DFT results

DFT (r2SCAN) run on monoclinic Ta6S in C2/c, (20-1) facet, outermost layer 2 Ta, subsurface 2 Ta and Ta finished: workfunction = 3.87 eV
DFT (r2SCAN) run on Y5PdAl4 in P4/mmm, (001) surface, ending in half a plane of Pd over Y finished: workfunction = 4.12 eV
DFT (r2SCAN) run on tetragonal Sr4Mg3Ag in P4/mmm, (100) facet, outermost layer Mg3Ag, subsurface 4 Sr finished: workfunction = 3.37 eV
DFT (r2SCAN) run on tetragonal Co4Pt in I4/m, (101) facet, outermost layer Co, subsurface Co and Pt finished: workfunction = 4.31 eV
DFT (r2SCAN) run on orthorhombic LaAl in Cmcm, (001) facet, outermost layer half a plane of Al, subsurface La2Al finished: workfunction = 3.44 eV
DFT (r2SCAN) run on cubic Li2AgPb in F-43m, (111) facet, outermost layer half a plane of Li, subsurface Ag finished: workfunction = 3.38 eV
DFT (r2SCAN) run on rhombohedral Ta14AuS2 in R-3, (01-12) facet, outermost layer Ta, subsurface 2 Ta finished: workfunction = 3.76 eV
DFT (r2SCAN) run on tetragonal LaCu2Ge2 in I4/mmm, (101) facet, outermost layer La, subsurface Cu finished: workfunction = 1.89 eV